Computed values

Calculations on a Ga substitutional on C in 4H-SiC (4H polytype, hexagonal carbon site, q = +2, 3 unpaired spins, without phonon-carrier scattering, orientation-averaged) with r2SCAN + T-matrix and Boltzmann transport (remark: this method missed its lab check on dopants that give free carriers; the defect's scattering is probably a little low; leaves out scattering by the defect's spin or reorientation) yield a κ_lat(300 K) at a defect concentration of 1×10¹⁷ cm⁻³ of 424 W m⁻¹ K⁻¹, a κph (T = 300 K, n_def = 1 × 10¹⁸ cm⁻³) of 397 W m⁻¹ K⁻¹, a lattice heat conductivity for 1 × 10¹⁹ defects per cubic centimeter at room temperature of 315 W m⁻¹ K⁻¹ and a κL at room temperature with 1 × 10²⁰ defects/cm³ of 167 W m⁻¹ K⁻¹.
Calculations on a Ru substitutional on Al in α-Al2O3 [R-3c] (defect charge -1, conc. 1E20 cm-3, w/o free-carrier scattering, directional avg.) with PBEsol (partly with r2SCAN force constants) + T-matrix and Boltzmann transport (remark: the same calculation in r2SCAN missed its lab check on dopants that give free carriers; the defect's scattering is probably a little low) yield a LTC at room temperature with the defect modelled solely by changes in interatomic force constants of 31.4 W m⁻¹ K⁻¹.